## cesium strontium iodide (CsSrI3) (No. 62)
r2SCAN+rVV10 results
density: 4.35 g/cm³
cohesive energy: 3.33 eV/atom
lab value: CsSrI3 (Cmcm): density 4.25 g/cm³ (single crystal, Eu-doped)

## KCuAgAs4 (No. 22)
DFT-r2SCAN results
density: 5.16 g/cm³
energy above competing phases: 66 meV/atom
cohesive energy: 2.89 eV/atom
states at Fermi level: 0.25 per eV per atom

## HoLuS3 (No. 155)
r2SCAN+rVV10 results
density: 6.01 g/cm³

## NaGe2N3 (No. 15)
DFT-r2SCAN results
density: 4.69 g/cm³
cohesive energy: 4.15 eV/atom

## Li2FeScO4 (Imma)
r2SCAN+U results
density: 3.84 g/cm³
energy above competing phases: 47 meV/atom

## CrTiNb2O8 (No. 44)
r2SCAN+rVV10 results
density: 5.23 g/cm³
cohesive energy: 6.68 eV/atom

## LaIr (No. 225)
DFT-PBE results
density: 10.59 g/cm³
energy above competing phases: 236 meV/atom
cohesive energy: 6.23 eV/atom
states at Fermi level: 0.12 per eV per atom

## ScVC2 (R-3m), no spin
DFT-r2SCAN results
density: 4.77 g/cm³
cohesive energy: 6.55 eV/atom
states at Fermi level: 0.178 per eV per atom

## silver copper sulfide (AgCuS) (No. 11)
DFT-r2SCAN results
density: 6.65 g/cm³
energy above competing phases: 94 meV/atom
cohesive energy: 3.34 eV/atom
states at Fermi level: 0.33 per eV per atom
lab value: AgCuS (stromeyerite, Cmcm): density 6.26 g/cm³ (from X-ray cell)

## RbMnCrS2 (No. 119)
DFT-r2SCAN results
density: 3.83 g/cm³
energy above competing phases: 16 meV/atom
cohesive energy: 3.77 eV/atom

## Dy2RuGa6 (No. 225)
rev-vdW-DF2 results
density: 8.47 g/cm³
energy above competing phases: 29 meV/atom
states at Fermi level: 0.53 per eV per atom

## BPS3 (No. 19)
r2SCAN+rVV10 results
density: 2.00 g/cm³
cohesive energy: 4.14 eV/atom

## KMo2F6 (No. 119)
r2SCAN+U results
density: 3.50 g/cm³

## Sc6ZnAlO2 (No. 225)
DFT-PBE results
density: 3.90 g/cm³
energy above competing phases: -74 meV/atom
cohesive energy: 4.99 eV/atom
states at Fermi level: 0.50 per eV per atom

## Dy2Ga5Al2Ge5 (No. 1)
DFT-PBEsol results
density: 5.81 g/cm³
states at Fermi level: 0.30 per eV per atom

## EuTiBO5 (No. 15)
DFT-r2SCAN results
density: 5.72 g/cm³
energy above competing phases: 89 meV/atom
cohesive energy: 6.46 eV/atom

## NaBC5 (No. 6), spin-restricted
DFT-r2SCAN results
density: 2.04 g/cm³
cohesive energy: 6.58 eV/atom

## Be2SiON2 (No. 119)
DFT-r2SCAN results
density: 3.18 g/cm³
energy above competing phases: 31 meV/atom
cohesive energy: 6.01 eV/atom

## PdOsCl7 (No. 131)
DFT-r2SCAN results
density: 3.66 g/cm³
energy above competing phases: 56 meV/atom
cohesive energy: 2.95 eV/atom
states at Fermi level: 0.41 per eV per atom

## NaNiRhAs2 (I-4m2), no spin
DFT-r2SCAN results
density: 6.49 g/cm³
cohesive energy: 3.83 eV/atom
states at Fermi level: 0.684 per eV per atom

## double perovskite NaLa2RuO6
r2SCAN+rVV10 results
density: 6.29 g/cm³
energy above competing phases: -41 meV/atom
cohesive energy: 6.03 eV/atom

## elpasolite Rb2NaLuF6
DFT-r2SCAN results
density: 4.77 g/cm³
cohesive energy: 4.79 eV/atom

## lithium orthogermanate (Li4GeO4) (No. 7)
DFT-r2SCAN results
density: 3.64 g/cm³
energy above competing phases: 126 meV/atom
cohesive energy: 4.42 eV/atom

## U2Os2Ir (No. 63)
DFT-r2SCAN results
density: 20.08 g/cm³
energy above competing phases: 179 meV/atom
cohesive energy: 7.05 eV/atom
states at Fermi level: 0.82 per eV per atom

## Li3Mn2(PO4)3 (No. 33)
r2SCAN+U results
density: 3.07 g/cm³
energy above competing phases: 28 meV/atom

## WC-type zirconium monotelluride
DFT-r2SCAN results
density: 7.49 g/cm³
energy above competing phases: -38 meV/atom
cohesive energy: 5.02 eV/atom
states at Fermi level: 0.12 per eV per atom

## TlCuThSe3 (No. 63)
DFT-r2SCAN results
density: 7.33 g/cm³
energy above competing phases: -36 meV/atom
cohesive energy: 4.49 eV/atom

## lithium carbonate (Li2CO3) (No. 5)
r2SCAN+rVV10 results
density: 2.15 g/cm³
energy above competing phases: -232 meV/atom
cohesive energy: 5.30 eV/atom
lab value: Li2CO3 (monoclinic, C2/c): density 2.11 g/cm³ (298 K)

## MoBe2 (No. 227)
DFT-r2SCAN results
density: 6.09 g/cm³
cohesive energy: 4.74 eV/atom
states at Fermi level: 0.157 per eV per atom
lab value: MoBe2 (P63/mmc): density 6.058 g/cm³ (X-ray density)

## orthorhombic nickel germanide, spin-restricted
DFT-r2SCAN results
density: 8.21 g/cm³
cohesive energy: 4.53 eV/atom
states at Fermi level: 0.28 per eV per atom

## potassium hydrogen sulfate (KHSO4) (No. 1)
r2SCAN+rVV10 results
density: 2.48 g/cm³
cohesive energy: 4.23 eV/atom
lab value: KHSO4 (rhombic, Pbca): density 2.322 g/cm³ (specific gravity)

## CdAl2SeS3 (No. 166)
DFT-r2SCAN results
density: 3.99 g/cm³
energy above competing phases: 42 meV/atom
cohesive energy: 3.88 eV/atom